{"compound": "(001) La3RhSe2 surface", "space_group": "No. 139", "system": "8.9 Å film", "method": "r2SCAN", "density of states within about 0.2 eV of the Fermi energy [states/eV per atom]": 0.651}
{"compound": "MgCu5", "space_group": "No. 12", "method": "SG4", "density of states within about 0.2 eV of the Fermi energy [states/eV per atom]": 0.318}
{"compound": "RuPt2Ni2Al5", "space_group": "No. 99", "method": "r2SCAN+rVV10", "density of states within about 0.2 eV of the Fermi energy [states/eV per atom]": 0.357}
{"compound": "(010) Sn2Si3C4Ge surface", "space_group": "No. 44", "system": "6.9 Å film", "method": "r2SCAN+SOC", "density of states within about 0.2 eV of the Fermi energy [states/eV per atom]": 0.169}
{"compound": "YPo", "space_group": "Fm-3m", "system": "(001) surface, 12.5 Å film", "method": "LDA", "density of states within about 0.2 eV of the Fermi energy [states/eV per atom]": 0.675}
{"compound": "Ba8Ca", "space_group": "I4/mmm", "method": "PBEsol", "density of states within about 0.2 eV of the Fermi energy [states/eV per atom]": 1.648, "elastic stiffness coefficient c11 [GPa]": 21.02, "elastic stiffness coefficient c12 [GPa]": -2.30, "elastic stiffness coefficient c13 [GPa]": 7.84, "elastic stiffness coefficient c33 [GPa]": 11.86, "elastic stiffness coefficient c44 [GPa]": 9.99}
{"compound": "IrPd8", "space_group": "I4/mmm", "system": "(001) surface, 5.8 Å film", "method": "PBEsol", "density of states within about 0.2 eV of the Fermi energy [states/eV per atom]": 2.127}
{"compound": "YMnFeGe2", "space_group": "No. 119", "method": "MS-B86bl", "density of states within about 0.2 eV of the Fermi energy [states/eV per atom]": 0.663, "spin polarisation in the vicinity of the Fermi level [%]": 31.70, "maximum spin magnetic moment on a single atom [μ_B]": 3.199}
{"compound": "(11-20) SrPtGa surface", "space_group": "No. 187", "system": "6.5 Å film", "method": "HSE06", "remark": "doubtful", "density of states within about 0.2 eV of the Fermi energy [states/eV per atom]": 0.370}
{"compound": "VOBr2", "space_group": "No. 71", "system": "free-standing 2D crystal, 2 layers", "method": "rVV10", "density of states within about 0.2 eV of the Fermi energy [states/eV per atom]": 0.387, "spin polarisation in the vicinity of the Fermi level [%]": 99.99, "maximum spin magnetic moment on a single atom [μ_B]": 0.853}
{"compound": "Au5Al", "system": "film, in (10-10) orientation,, about 13 Å thick ({11-20} on the underlying hexagonal axes), with Hg for the outermost Au", "method": "HSE06", "density of states within about 0.2 eV of the Fermi energy [states/eV per atom]": 0.275}
{"compound": "MnFeCoNi", "space_group": "P3m1", "system": "(11-20) surface, 4.9 Å film", "method": "r2SCAN", "density of states within about 0.2 eV of the Fermi energy [states/eV per atom]": 0.649, "spin polarisation in the vicinity of the Fermi level [%]": -48.28, "maximum spin magnetic moment on a single atom [μ_B]": 4.192}
{"compound": "(001) CrAl surface", "space_group": "No. 129", "system": "11.6 Å film", "method": "r2SCAN", "density of states within about 0.2 eV of the Fermi energy [states/eV per atom]": 0.344}
{"compound": "(100) IrB surface", "space_group": "No. 63", "system": "4.0 Å film", "method": "r2SCAN+SOC", "density of states within about 0.2 eV of the Fermi energy [states/eV per atom]": 0.561}
{"compound": "(100) Mg2Au3Ag4 surface", "space_group": "No. 12", "system": "8.7 Å film", "method": "HSE06", "density of states within about 0.2 eV of the Fermi energy [states/eV per atom]": 0.247}
{"compound": "Ta2Rh2In", "system": "(001) film, about 8 Å thick (on the ordered crystal's own axes), with V for the outermost Ta", "method": "HSE06", "density of states within about 0.2 eV of the Fermi energy [states/eV per atom]": 0.502, "spin polarisation in the vicinity of the Fermi level [%]": 59.12, "maximum spin magnetic moment on a single atom [μ_B]": 2.143}
{"compound": "UNi2P2", "space_group": "No. 139", "method": "r2SCAN", "density of states within about 0.2 eV of the Fermi energy [states/eV per atom]": 0.734, "spin polarisation in the vicinity of the Fermi level [%]": 43.17, "maximum spin magnetic moment on a single atom [μ_B]": 2.271}
{"compound": "(100) BaAg2BSe4 surface", "space_group": "No. 121", "system": "6.8 Å film", "method": "r2SCAN", "density of states within about 0.2 eV of the Fermi energy [states/eV per atom]": 0.416}
{"compound": "(100) ScRh2Si surface", "space_group": "No. 139", "system": "4.1 Å film", "method": "r2SCAN", "density of states within about 0.2 eV of the Fermi energy [states/eV per atom]": 0.521}
{"compound": "Ga2Al", "space_group": "P4/mmm", "system": "(001) surface, 6.1 Å film", "method": "r2SCAN", "density of states within about 0.2 eV of the Fermi energy [states/eV per atom]": 0.429}
{"compound": "HfPt3Pd4", "space_group": "No. 71", "method": "BEEF-vdW", "density of states within about 0.2 eV of the Fermi energy [states/eV per atom]": 0.859}
{"compound": "(110) V5Al4 surface", "space_group": "No. 139", "system": "18.4 Å film", "method": "r2SCAN", "density of states within about 0.2 eV of the Fermi energy [states/eV per atom]": 0.618}
{"compound": "(110) Fe2Al surface", "space_group": "No. 141", "system": "7.6 Å film", "method": "HISS", "density of states within about 0.2 eV of the Fermi energy [states/eV per atom]": 0.278, "spin polarisation in the vicinity of the Fermi level [%]": -10.68, "maximum spin magnetic moment on a single atom [μ_B]": 3.180}
{"compound": "ZrMnGe", "system": "film, in (001) orientation,, about 14 Å thick (on the ordered crystal's own axes)", "method": "HSE06", "density of states within about 0.2 eV of the Fermi energy [states/eV per atom]": 0.379, "spin polarisation in the vicinity of the Fermi level [%]": -23.84, "maximum spin magnetic moment on a single atom [μ_B]": 3.406}